Simulation summary

When α-PbO2-phase TiO2 with 1 Ca on the Ti sublattice and 2 F on the O sublattice per 16-f.u. supercell (lowest arrangement found, stress-free, space group C2) is calculated with HSE06 on r²SCAN+rVV10 geometries (remark: not checked against measurements; the α-PbO2-type cell's phonons weren't tested), the calculated Eg is 4.31 eV. We ran r²SCAN+rVV10//rev-vdW-DF2 on the loss of one F atom from adsorbed Rh(C2H5)F to the Al/Rh-terminated RhAl(110) surface, leaving Rh(C2H5)* and F* (remark: this method puts whole depositions too far uphill) and found that its energy of reaction with all species adsorbed separately is -0.32 eV.